Calculated properties

Within r2SCAN+rVV10, iron platinum antimonide (FePtSb$_{6}$) [C2/m] is found to have a hole effective mass at 9° from the normal to the ab plane of 0.069 m_e, a hole effective mass along b of 0.11 m_e and an effective mass of holes at 9° to the a-axis of 0.15 m_e.
Within r2SCAN, the Fe-Ir-Pd-Pt compound Fe$_{2}$IrPd$_{2}$Pt$_{2}$ [C2/m] is found to have an electronic DOS at the Fermi energy of 0.65 per eV per atom.
PbMnInBr5 [C2/c] was studied in r2SCAN+U+rVV10, where its ΔE$_{hull}$ equals 87 meV per atom, its crystallographic density D$_{x}$ equals 4.57 g/cm^3 and its ΔH$_{f}$ (incl. SOC) equals -0.932 eV atom⁻¹.
Be$_{2}$Rb$_{2}$Si$_{2}$O$_{7}$ [Pnn2] was studied in r2SCAN shifted to the HSE06 gap, where its direct absorption onset at α = 1 μm⁻¹ equals 7.48 eV, its calculated offset of the absorption onset above the band gap equals 1.25 eV, its direct absorption onset at α = 10 μm⁻¹ equals 8.18 eV, its direct absorption coefficient at 589 nm equals 0.00 per μm and its ideal solar cell efficiency for a 0.5 μm thick absorber with direct absorption only equals 0.0 %.